| Crystal | Symmetry | Method | Remark | Formation energy per atom [eV/atom] |
|---|---|---|---|---|
| Cr<sub>2</sub>AlB<sub>2</sub> MAB phase | - | MACE-MPA-0 (machine-learned potential) | - | -0.5 |
| Pb<sub>3</sub>SnSe<sub>3</sub>Te | P4mm, No. 99 | PBEsol | - | -0.5 |
| Ba<sub>2</sub>VN<sub>3</sub> | Cmce, No. 64 | MS2 | doubtful: it includes the strain energy of another functional's geometry | -1.2 |
| Nb<sub>10</sub>SeO<sub>3</sub> | Amm2, No. 38 | rVV10 | - | -0.9 |